[r2SCAN] LiZrIn2 (space group Fm-3m): magnetic moment per atom = 0.00 μB/atom